With harmonic transition-state theory on r2SCAN+rVV10//rev-vdW-DF2, we obtain for the bond-breaking step (CH₃)₂NNH₂* → CH₃N(CH₂)NH₂* + hydrogen adatom on ruthenium (0001) with a preadsorbed C₂H₅ density of 4.9 nm⁻² (surface cell area 1.02 nm²) (remark: the same calculation in rev-vdW-DF2 missed its lab check on clean surfaces' barriers; the layer has a lower arrangement that the search missed; the search may have missed a lower arrangement of the layer; any barrier to entering the layer is left out; may be too fast, as any rise to the separated fragments isn't counted) a log10 of the reaction probability per collision from the gas (300 °C, if the layer doesn't block it) of -2.0.